compound & system & theory & remark & Si 2p3/2 core ionization energy (relative to the vacuum level of the surface with no adsorbate, calibrated using one experimental peak) [eV] & silicon 2p3/2 core-electron binding energy shift (ΔCEBE) from the same level in the substrate [eV] \\
\hline
silicon (100) surface in the 2×1 reconstruction with one hydrogen atom bonded to each dimer atom & surface Si atom (bonded to 3 Si, and to Si of the adsorbate; level with the adsorbate-free surface's top heavy atom) beside the adsorbed product of the step Si-H* + SiCl4 → Si-SiCl3* + HCl, adsorbed at a surface density of 0.85 × 10¹⁴ per cm² & PBEsol ΔSCF on r2SCAN+rVV10 geometries & its lab check passed, but had no case like this; the product may have lower forms & 104.19 & 0.20 \\
amorphous SiO2 with 4.1 Si-CH3 groups/nm² & surface Si atom (bonded to 4 O; 2.2 Å below the adsorbate-free surface's top heavy atom) beside reacted Cl2 (split into CH3Cl (with CH3 from the slab, with no bond to the surface) and Cl (on Si)), adsorbed at a surface density of 0.69 × 10¹⁴ per cm² & PBEsol ΔSCF on r2SCAN+rVV10 geometries & its lab check passed, but had no case like this; one small patch, and a learned potential made the glass; other products may be lower & 107.84 & 0.01 \\